First-principles data

Formula; Case; Method; Result
first transition state in the aqueous cleavage of the Si-C bond of Si(OH)3-CH2F (a cluster model of a low-k film, as made or after a plasma) by HF; "3 further explicit waters, etchant at 1 mol/L, associative path; at this point: Si-F forms and H transfer"; ωB97M-V/SMD//B3LYP-D4; "Wiberg bond index of the Si–C bond to the leaving group 0.75; net atomic charge of the silicon centre from intrinsic atomic orbitals 1.82 e; IAO-derived partial atomic charge on the C being displaced -0.38 e; Wiberg bond order (WBO) of the forming silicon–fluorine bond 0.15"
second intermediate in the aqueous cleavage of the Si-C bond of SiF3-CH2Si(OH)3 (a cluster model of SiC or SiCO) by HF2⁻; "3 further explicit waters, etchant at 1 mol/L, associative path; at this point: adduct"; ωB97M-V/SMD//B3LYP-D4; "Wiberg bond index of the Si–C bond to the leaving group 0.65; net atomic charge of the silicon centre from intrinsic atomic orbitals 1.91 e; IAO-derived partial atomic charge on the C being displaced -1.19 e"
intermediate in the aqueous cleavage of the Si-C bond of Si(OSiH3)2(OH)-CH3 (a cluster model of a low-k organosilicate) by HF with H3O⁺; "3 further explicit waters, etchant at 1 mol/L, its parts already together, associative path; at this point: adduct"; ωB97M-V/SMD//B3LYP-D4; "Wiberg bond index of the Si–C bond to the leaving group 0.81; net atomic charge of the silicon centre from intrinsic atomic orbitals 1.82 e; IAO-derived partial atomic charge on the C being displaced -0.92 e; Wiberg bond index of the newly formed Si–F bond 0.50"
first transition state in the aqueous cleavage of the Si-C bond of Si(OH)2F-CH3 (a cluster model of a low-k organosilicate) by water (helped by ethylenediamine); "3 further explicit waters, etchant at 1 mol/L, associative path; at this point: Si-O forms and 2 H transfers"; ωB97M-V/SMD//B3LYP-D4; "Wiberg bond index of the Si–C bond to the leaving group 0.80; net atomic charge of the silicon centre from intrinsic atomic orbitals 1.84 e; IAO-derived partial atomic charge on the C being displaced -0.93 e; Wiberg bond order (WBO) of the forming silicon–oxygen bond 0.21"